{"compound": "Ti₂W₃SiC₆", "space_group": "P-62m, No. 189", "method": "r2SCAN", "remark": "doubtful: the cell and its end members may not have kept one structure", "energy of mixing from WSiC2 and WTiC2 in the P3m1 structure [meV/atom]": 52.04}
{"compound": "W3TiSi2C6", "space_group": "P31m", "method": "MACE-MPA-0 (machine-learned potential)", "remark": "doubtful: the cell and its end members may not have kept one structure", "energy of mixing from WSiC2 and WTiC2 in the P3m1 structure [meV/atom]": 138.2}